Mn4Cu(10-11) surface (R-3m, #166), 8.5 Å film | DFT (PBEsol) (remark: doubtful) | surface energy: 3.28 J/m2